Calculated properties

formula & case & functional & remark & log10 of the net rate per site in s⁻¹ at 250 °C, ignoring competing reactions & log10 of the net rate per site in s⁻¹ at 400 °C, ignoring competing reactions & log10 of the net rate per site in s⁻¹ at 550 °C, ignoring competing reactions \\
\hline
a-SiO2 (4.1 OH/nm²) & reaction O-[C4H12NSi]* + MoOCl4 → O-MoCl4(O[C4H12NSi])* at a full inhibitor layer of bis(dimethylamino)dimethylsilane (bound by SiMe2(NMe2)2 + H* → SiC4H12N* + C2H7N; 2.1 per nm²), 1.45 nm² cell, gas at 10 Pa & transition-state theory on HSE06-D3(BJ)//r2SCAN+rVV10 & not checked against measurements; its electronic state is in doubt; one patch of a glass that a learned potential made; the adsorbed precursor is ionized, so this holds only at about one per cell; the product can fall back, so it assumes a further step that takes 1 s; the slab has a lower form; with estimated vibrations & -15.7 & -15.3 & -15.1 \\